SnSiO4 (F222), -3% biaxial strain in the (001) plane / PBE+D3(BJ) / electron band mass 0.61 m0
ordered Sn₀.₅Ge₂.₅N₄ (R3̄m), [11̄00] axis strained by +2%, remaining dimensions unchanged / GGA-PBE / electron band mass 0.13 m0
2H-SiC, biaxial ε_∥ = +1.2%, (101̄0) plane / GGA-PBE / electron band mass 0.36 m0; vs lab value: unstrained SiC (α, wurtzite, P63mc): electron mass = 0.6 m_e
Zn₃Al₂SnO₈ (Cm), same cell size and shape as Cd₃Al₂SnO₈ / GGA-PBEsol / electron band mass 0.22 m0
Li2GeTeO6 (R3) / GLLB-SC / electron band mass 0.55 m0
BaMgSeTe (R3m) / optB86b-vdW (remark: doubtful) / electron band mass 0.17 m0
RbLiTa₂O₆ (R32) / GGA-PBE / electron band mass 0.47 m0
TaVO₅ (Pmc2₁), same cell size and shape as TaNbO₅ / GGA-PBEsol / electron band mass 1.10 m0
Sr₃Hf₂SnO₉ (P4/mmm), at 5 GPa / r²SCAN / electron band mass 0.45 m0
Ta₂O₅ (Cmmm), biaxial ε_∥ = +0.5%, (001) plane / rev-vdW-DF2 (remark: doubtful) / electron band mass 0.40 m0
Sc2InAl2N5 (C2/m), +0.5% biaxial strain in the (010) plane / GGA-PBEsol / electron band mass 0.56 m0
La5YO9 (P3m1) / GGA-PBEsol (remark: doubtful) / electron band mass 1.36 m0
Mg6GeZnSe8 (C2/m) / GGA-PBE / electron band mass 0.25 m0
InGa₂AlO₆ (Cm), ε_[001] = +1%, uniaxial / GGA-PBE / electron band mass 0.24 m0
SnCdBi₄Te₈, ultrathin sheet / GGA-PBEsol (remark: doubtful: the gap is so narrow that the bands may be inverted) / electron band mass 0.11 m0
In3GaSe3S (P3m1) / PBE+D3 / electron band mass 0.09 m0